[PBEsol+SOC] Fe2PtAl3 (P4/mmm): density of states within about 0.2 eV of the Fermi energy = 0.745 states/eV per atom, maximum local spin moment = 0.249 μ_B, highest atom-resolved orbital moment mL in absolute value = 0.017 μ_B
[MACE-MPA-0 (machine-learned potential)] Sc₂PAs (R-3m, No. 166): volume = 19.7 A^3/atom
[hybrid DFT (HSE06)] SrCaPd8Sn4 (I422) (remark: doubtful: it includes the strain energy of another functional's geometry): formation enthalpy = -0.82 eV per atom
[DFT (r2SCAN)] ScFeSb (P63mc), spins alternating (0001) planes: density of states within about 0.4 eV of the Fermi energy = 0.749 states/eV per atom, maximum local spin moment = 2.188 μ_B